DFT results

At the r2SCAN level, bismuth tetroxide (#15) shows a net spin moment of 0.00 μB per atom.
According to r2SCAN+U, Zr2VO5 (Cc) has a net spin moment of 0.00 μB per atom.
According to r2SCAN+rVV10, MgInGaSe$_4$ (#82) has a net spin moment of 0.00 μB per atom.
According to r2SCAN, dicalcium silicide (#57) has a net spin moment of 0.00 μB per atom.
At the r2SCAN level, CuW$_2$O$_6$ (#38) shows a net spin moment of 0.00 μB per atom.
At the r2SCAN level, Sr$_3$Cu$_2$O$_4$ (#15) shows a net spin moment of 0.00 μB per atom.
At the r2SCAN+rVV10 level, VSBr (Pmmn) shows a net spin moment of 0.67 μB per atom.
At the r2SCAN level, PtSnO$_4$ (#26) shows a net spin moment of 0.00 μB per atom.
At the r2SCAN level, Nb$_6$CrGa$_3$N$_2$ (#155) shows a net spin moment of 0.00 μB per atom.
According to optB86b-vdW, AcInSeS (I-4m2) has a net spin moment of 0.00 μB per atom.
At the r2SCAN level, Co$_3$Ni (#139) shows a net spin moment of 1.56 μB per atom.
According to r2SCAN+rVV10, Bi$_3$InTe$_6$ (#11) has a net spin moment of 0.00 μB per atom.
At the r2SCAN level, Sc$_2$Mn$_3$Co (#63) shows a net spin moment of 0.41 μB per atom.
According to r2SCAN, KNaVMoO$_6$ (#129) (remark: the magnetic order is undecided) has a net spin moment of 0.00 μB per atom.
According to r2SCAN+U, CsCr$_2$OsO$_6$ (#193) (remark: the magnetic order is undecided) has a net spin moment of 0.00 μB per atom.
At the r2SCAN level, CuWO3 (P4mm) shows a net spin moment of 0.00 μB per atom.